orthorhombic ordered BaAu₂Al₀.₅Ga₀.₅Ge in C222, no. 21 by r2SCAN => electronic DOS in a window of about ±0.4 eV centered on the Fermi energy 0.430 states/eV per atom, maximum zone-centre vibrational frequency of the computational cell 233.7 cm⁻¹, ΔE_mix vs. I4̄m2 BaAu₂GaGe and I4̄m2 BaAu₂AlGe -1.040 meV per atom